Calculated properties

GGA-PBEsol predicts that Ge3SnC4 in Pm has an energy of formation of 0.8 eV per atom.
GGA-PBEsol predicts that Zn4HgTe5 in R3m has an energy of formation of -0.3 eV per atom.
r²SCAN predicts that CdNa2Br4 in Cmmm has an energy of formation of -1.6 eV per atom.
rev-vdW-DF2 predicts that CdB2O3F2 in P31m has an energy of formation of -2.4 eV per atom.
r2SCAN+D3(BJ) predicts that C6Cl2Sb2S4 in P21/c has an energy of formation of 0.1 eV per atom.
optB88-vdW gives GaInCu2Se4 in I-4 (remark: doubtful: it includes the strain energy of another functional's geometry) an energy of formation of -0.4 eV per atom.
optPBE-vdW gives Pt2Fe5Mn in I4/mmm (remark: doubtful: it includes the strain energy of another functional's geometry) an energy of formation of 0.0 eV per atom.
r²SCAN gives In2Sr3O6 in I4/mmm an energy of formation of -2.5 eV per atom.
RPA@r2SCAN predicts that MoCaO4 in P4/nbm has an energy of formation of -2.6 eV per atom. Experimentally, MoCaO4 (I41/a) has a formation enthalpy of -372.3 kcal/mol (298 K).
r²SCAN gives InPd5La4 in P4/mmm an energy of formation of -0.7 eV per atom.
r²SCAN gives Bi2Np in Cmce an energy of formation of -0.4 eV per atom.
r²SCAN predicts that Ir2Ni3Si5 in C2/m has an energy of formation of -0.3 eV per atom.
GGA-PBEsol predicts that Ge4RuCo4Ni in P4/mmm has an energy of formation of -0.1 eV per atom.
rVV10 gives C18H4Cl4P4S4 in P-1 an energy of formation of 0.1 eV per atom.
SevenNet-0 (machine-learned potential) predicts that MoNbS4 in P2/m (remark: doubtful: it includes the strain energy of another functional's geometry) has an energy of formation of -0.9 eV per atom.
r²SCAN predicts that Al8As7Sb in R3 has an energy of formation of -0.4 eV per atom.